First-principles data

LiYAl4 (space group No. 164) by DFT-HSE06 (remark: doubtful: it includes the strain energy of another functional's geometry) -> energy of formation -0.32 eV/atom
Sr2GeO4 (space group P21/m) by DFT-HSE06 (remark: doubtful: it includes the strain energy of another functional's geometry) -> energy of formation -2.51 eV/atom
MgPbSSe (space group No. 12) by DFT-r2SCAN -> energy of formation -1.07 eV/atom
Rb2K2BeAs2 (space group No. 166) by DFT-PBEsol -> energy of formation -0.38 eV/atom
HgCd3STe3 (space group No. 38) by DFT-r2SCAN -> energy of formation -0.48 eV/atom
Cu2MgSiS2Te2 (space group No. 42) by DFT-r2SCAN -> energy of formation -0.55 eV/atom
InAl3BP5 (space group No. 160) by DFT-PBEsol -> energy of formation -0.27 eV/atom
GdSc3In2N6 (space group No. 156) by DFT-HSE06 -> energy of formation -1.18 eV/atom
Sn5GeSi4 (space group No. 44) by LAK (remark: doubtful: it includes the strain energy of another functional's geometry) -> energy of formation 0.17 eV/atom
SnZrS3Se (space group No. 8) by r2SCAN+D3(BJ) -> energy of formation -1.12 eV/atom
CaPd2Al (space group Pmmn) by DFT-HSE06 (remark: doubtful: it includes the strain energy of another functional's geometry) -> energy of formation -0.90 eV/atom
Mg2Ta2O7 (space group No. 227) by DFT (LDA) (remark: doubtful: it includes the strain energy of another functional's geometry) -> energy of formation -3.03 eV/atom
YAu2Si2 (space group No. 139) by DFT (LDA) -> energy of formation -0.66 eV/atom
Ba2Nb2O7 (space group No. 12) by DFT-r2SCAN -> energy of formation -3.08 eV/atom
CuPt-type PdAg by revTPSS (remark: doubtful: it includes the strain energy of another functional's geometry) -> energy of formation -0.06 eV/atom
Pt3Zn (space group I4/mmm) by DFT-r2SCAN -> energy of formation -0.30 eV/atom
InZn2 (space group No. 139) by PET-OMat-S (machine-learned potential) -> energy of formation 0.09 eV/atom
Zr2Cu3Ga (space group No. 166) by DFT-r2SCAN -> energy of formation -0.30 eV/atom
TiFe2Pb (space group No. 225) by DFT-r2SCAN -> energy of formation 0.31 eV/atom
Al4PAs2Sb (space group R3m) by PET-OMat-S (machine-learned potential) -> energy of formation -0.39 eV/atom
Ga2Te5 (space group No. 36) by r2SCAN+rVV10 -> energy of formation -0.28 eV/atom
SrMg2In3Pd2 (space group Cm) by DFT-PBEsol -> energy of formation -0.52 eV/atom
MgTi2C (space group R-3m) by r2SCAN+SOC -> energy of formation -0.59 eV/atom
LaZrZn6 (space group No. 187) by MACE-MPA-0 (machine-learned potential) -> energy of formation -0.23 eV/atom
Hf6Al3CN2 (space group C2/m) by DFT-PBEsol -> energy of formation -0.99 eV/atom
LuMn2O6 (space group No. 162) by BLYP (remark: doubtful: it includes the strain energy of another functional's geometry) -> energy of formation -2.31 eV/atom
ZrMoSi2 (space group Pmc21) by PET-OMat-S (machine-learned potential) -> energy of formation -0.53 eV/atom
half-Heusler NaMgP (space group F-43m) by RPA@r2SCAN -> energy of formation -0.70 eV/atom
CuCoP (space group No. 216) by RPA@PBEsol (remark: doubtful: it includes the strain energy of another functional's geometry) -> energy of formation -0.11 eV/atom
Mo4GeC2Sb (space group No. 187) by DFT-PBEsol -> energy of formation -0.08 eV/atom
Zr2S3Se (space group No. 164) by DFT-r2SCAN (remark: doubtful: it includes the strain energy of another functional's geometry) -> energy of formation -1.76 eV/atom
Mg4ZnS3Se2 (space group R3m) by DFT-r2SCAN -> energy of formation -1.45 eV/atom